Computed values

DFT-PBEsol gives monoclinic Ag$_{2}$ZnSiSeTe$_{3}$ (space group Cm, No. 8) an E$_{f}$ of -0.15 eV per atom.
PET-OMat-S (machine-learned potential) gives cubic LiTaRuSi (space group F-43m, No. 216) an E$_{f}$ of -0.50 eV per atom.
DFT (LDA) predicts that trigonal Fe$_{2}$Ga$_{3}$ (space group P-3m1, No. 164) has an E$_{f}$ of -0.19 eV per atom.
DFT-r2SCAN gives tetragonal W$_{5}$As$_{4}$ (space group I4/m, No. 87) an E$_{f}$ of -0.05 eV per atom.
r²SCAN+rVV10 gives rhombohedral Pb$_{3}$GeSe$_{4}$ (space group R-3m, No. 166) an E$_{f}$ of -0.38 eV per atom.
vdW-DF2 gives Bi2GaSbTe6 (space group Cm) (remark: doubtful: it includes the strain energy of another functional's geometry) an E$_{f}$ of -0.08 eV per atom.
DFT-PBEsol gives hexagonal Nb$_{3}$SnS$_{6}$ (space group P6$_{3}$22, No. 182) an E$_{f}$ of -1.15 eV per atom.
GAM predicts that rhombohedral Sc$_{2}$InN (space group R-3m, No. 166) has an E$_{f}$ of -0.79 eV per atom.
MS0 gives Ti6In2O (space group Fm-3m) (remark: doubtful: it includes the strain energy of another functional's geometry) an E$_{f}$ of -0.82 eV per atom.
DFT-r2SCAN gives tetragonal Co$_{5}$Ir (space group P4/mmm, No. 123) an E$_{f}$ of 0.03 eV per atom.
BLYP gives monoclinic CdSnZn$_{2}$Te$_{4}$ (space group C2/m, No. 12) (remark: doubtful: it includes the strain energy of another functional's geometry) an E$_{f}$ of -0.22 eV per atom.
DFT-r2SCAN predicts that rhombohedral SrNiF$_{6}$ (space group R-3, No. 148) has an E$_{f}$ of -2.69 eV per atom.